According to HSE06, the (100) VCr8 surface [I4/mmm, tetragonal] (8.5 Å film) (remark: doubtful: it includes the strain energy of another functional's geometry) has a surface energy of 4.14 J/m2.

According to r²SCAN+SOC, the (11-20) surface of Y3C2 [R-3m] (3.6 Å film) has a work function of 2.02 eV.